LaAg in Pnma; DFT-r2SCAN; energy of formation: -0.3 eV per atom
Pr5Si4 in P41212; DFT-r2SCAN; energy of formation: -0.8 eV per atom
PbMg3Zn12Te16 in I-4m2; HSEsol; energy of formation: -0.6 eV per atom
tetragonal Ti4NbC4 in I4/m; DFT-r2SCAN; energy of formation: -0.9 eV per atom
rhombohedral Zn8Al15VO32 in R-3m; r²SCANh; energy of formation: -2.9 eV per atom
KCu2S3 in P21/c; DFT-r2SCAN; energy of formation: -0.5 eV per atom
alpha-SrCr2O4; DFT-HSE06; energy of formation: -2.6 eV per atom
In2Te2Se in Cc; r²SCAN+rVV10; energy of formation: -0.5 eV per atom
cubic Ni2VGa in Fm-3m; DFT-r2SCAN; energy of formation: -0.3 eV per atom
orthorhombic RbCuZrTe3 in Cmcm; r²SCAN+rVV10; energy of formation: -1.0 eV per atom
tetragonal Cu3SnS4; HSE06+D3; energy of formation: -0.4 eV per atom
Ba3NiO4 in R-3; r²SCAN+U; energy of formation: -2.4 eV per atom
Cu3AsSe4 in I-42m; HSEsol; energy of formation: -0.2 eV per atom [experiment: formation enthalpy -157.2 kJ/mol (298 K, EMF)]
tetragonal LuIn23Al8P32 in P-42m; r²SCANh; energy of formation: -0.5 eV per atom
tetragonal Pd5Au2Sb in I4/mmm; DFT-r2SCAN; energy of formation: -0.3 eV per atom
orthorhombic YPdAg in Cmcm, no spin; DFT-r2SCAN; energy of formation: -0.6 eV per atom
rhombohedral CePa2O7 in R-3m; DFT-HSE06; energy of formation: -3.7 eV per atom
rhombohedral Li2AgIn2 in R-3m; DFT-r2SCAN; energy of formation: -0.3 eV per atom
monoclinic Tm2Co3Si5 in C2/c; DFT-r2SCAN; energy of formation: -0.7 eV per atom
hexagonal Sc3AlN2 in P63/mmc; r²SCAN+rVV10; energy of formation: -1.6 eV per atom
InGaTe3 in Cc; HSE06+D3; energy of formation: -0.4 eV per atom
LaCuO3 in Pnma; r²SCAN+U; energy of formation: -2.3 eV per atom
Ca(OH)Cl in P63mc; r²SCAN+rVV10; energy of formation: -2.4 eV per atom
Ti2GaC MAX phase in P63/mmc; DFT-r2SCAN; energy of formation: -0.9 eV per atom